Simulation summary

r2SCAN gives zirconium monochloride (space group #216) (remark: doubtful: it includes the strain energy of another functional's geometry) a relative energy vs. the R-3m polymorph of 1233 meV per atom.
rigid-ion Morse (force field) predicts that BaSrZr2O6 (space group P4/mmm) (P4/mmm order with 67% unlike pairs) (remark: doubtful: the cells may differ in a second way, such as a distortion that only some of them made, so their differences needn't come from the stated change) has an energy relative to the ordered Imm2 structure of -0.547 meV per atom.
PBEsol predicts that MoVS4 (space group #187) (+1.5% biaxial (0001) strain at constant perpendicular cell length) has a magnetic moment per atom of 0.1 μB per atom.
SCAN gives LiPdZn2 (space group #225) (at a pressure of 5 GPa) a computed bandgap of 0.0 eV.
PBEsol gives GeSi2N4 (space group #9) (under biaxial strain of -2% in the (001) plane) (remark: doubtful) a direction-averaged hole mass mh (harmonic mean) of 1.259 m_0.
PBE predicts that GaAl5N6 (space group #157) (remark: without LO-TO splitting) has a highest-frequency Γ mode without LO–TO splitting of 709 cm-1.
HSE06 predicts that a two-dimensional crystal of LiScCl4 has a computed bandgap of 4.7 eV.
PBEsol predicts that Cs2AgAsCl6 (space group P4/mmm) has a K0 of 30 GPa.